{"compound": "GaN (gallium mononitride)", "system": "silicon at the nitrogen position, net spin 2 μB at charge +1 and 1 μB at charge 0", "method": "DD-r²SCAN", "remark": "one charge is never the lowest (negative U); the same atoms are lower as another defect", "generalised configuration coordinate offset ΔQ between the +1 and 0 charge states [amu^½ Å]": 1.55, "ΔR_max between charge states +1 and 0 [Å]": 0.10}
{"compound": "bare Cu(100)", "system": "ordered monolayer of the carboxylic acid C11H5F17O2 (R-COOH → RCOO* + ½ H2, R = 1H,1H,2H,2H-perfluorodecyl), 2.63 molecules per nm², 1 per cell", "method": "optB88-vdW on rev-vdW-DF2 geometries", "remark": "not checked against measurements", "average reaction energy per adsorbate (uncoated surface and gas as reference, negative = favourable) [eV]": -2.11}
{"compound": "reaction SiF2(OH)(CH3) + HF → CH4 + SiF3(OH) in aqueous solution", "system": "undissociated molecules at 1 mol/L in pure water, no explicit solvent", "method": "LC-ωPBE-D3(BJ)/SMD//B3LYP-D4", "remark": "checked against only a few measurements; the continuum hydrates HF too weakly", "reaction Gibbs energy Δ_rG at 25 °C [kJ/mol]": -101.0}
{"compound": "abstraction reaction MoCl4 + H → MoCl3 + HCl in the gas phase", "method": "transition-state theory with Eckart tunneling on ωB97M-V//ωB97X-D3(BJ)", "remark": "not checked against measurements; overstated, as the saddle lies below the reactants", "log₁₀ reaction probability per collision (100 °C, high-pressure limit)": -1.2, "log₁₀ reaction probability per collision (200 °C, high-pressure limit)": -1.4, "log₁₀ reaction probability per collision (300 °C, high-pressure limit)": -1.5, "log₁₀ reaction probability per collision (400 °C, high-pressure limit)": -1.5}
{"compound": "polar orthorhombic (Pca21) ZrO2 with Al on 6.25% of the cation sites and compensating vacancies on 1.56% of the O sites", "system": "(111) film at +1% biaxial strain, one quasi-random Zr30Al2O63 cell, uniform polarization reversal with the polar and spacer layers swapping roles", "method": "r²SCAN+rVV10", "average displacement of the anions with respect to the cations [Å]": 0.399, "mean effective charge of an anion over its switching displacement [e]": -1.97}
{"compound": "a-In–Ga–Zn–O with cation ratio In:Ga:Zn = 5:1:6", "system": "Zn atom (bonded to 4 O at 1.93 to 2.09 Å), defect-free, quenched sample 3", "method": "r²SCAN with semicore states", "remark": "such values missed their lab check; a learned potential made the glass", "⁶⁷Zn quadrupole coupling constant (C_Q) [MHz]": -18.8}
{"compound": "low-density amorphous InGaZnO4 (5.53 g/cm³)", "system": "O atom (bonded to 3 In; 3.80 Å from the defect) at an O vacancy holding two H (charge +2; as one H on metal and a hydroxyl; the missing O was bonded to 1 In, 1 Ga and 1 Zn; nearest metals Zn at 1.9 Å, In at 2.1 Å, Ga at 2.7 Å, Zn at 3.4 Å and Zn at 3.4 Å)", "method": "LAK on r²SCAN geometries", "remark": "such values missed their lab check; a learned potential made the glass", "C_Q (e²qQ/h) of ¹⁷O [MHz]": 3.91}
{"compound": "CuAu-ordered GaAlAs2", "system": "interstitial magnesium atom, an ordered alloy", "method": "HSE06 hybrid DFT", "remark": "the guest may have taken a host atom's site", "nearest-neighbour Mg–As distance, charge state 0 [Å]": 2.46}